* orthorhombic MnYbGe in No. 62: DFT (r2SCAN) bulk modulus 66 GPa
* rhombohedral Re6Eu2S11 in No. 167: DFT (r2SCAN) energy above hull 0.0 meV/atom, cohesive energy 5.32 eV/atom, density 7.87 g/cm³, formation energy with spin-orbit coupling -0.973 eV/atom
* Sc3Rh2Al9 in Immm: DFT (r2SCAN) plasma frequency 3.03 eV, rms Fermi velocity 4.91 ×10⁵ m/s, resistivity times mean free path 28.1 ×10⁻¹⁶ Ω m², lowest plasma frequency 2.67 eV, highest plasma frequency 3.37 eV, resistivity times mean free path along best axis 25.7 ×10⁻¹⁶ Ω m²
* hexagonal Ir3TmB2 in No. 191: DFT (r2SCAN) elastic constant (C11) 482 GPa, elastic constant (C12) 135 GPa, elastic constant (C13) 209 GPa, elastic constant (C33) 360 GPa, elastic constant (C44) 138 GPa